[r²SCAN+U] Cr1 Li1 O4 V1 [No. 74] (remark: the magnetic order is undecided): largest local moment = 2.40 Bohr magnetons, magnetic polarization J = 0.00 T, min(E_non-FM) − E_FM = -16 meV per magnetic atom
[r2SCAN] L21 Pd₂ZrAl: density = 8.30 g/cm³, decomposition energy ΔE_d (compound minus competing phases) = 27 meV per atom, cohesive energy of the solid = 5.20 eV atom⁻¹, total DOS at the Fermi energy = 0.64 per eV per atom
[r2SCAN] Na2MnGeO4 [Pc]: lowest Γ-point optical vibrational wavenumber = 95 cm^-1
[r2SCAN] LaRhTeO6 [P-31c]: highest principal lattice thermal conductivity (LTC) at room temperature from an r2SCAN phonon BTE calculation = 8.87 W m⁻¹ K⁻¹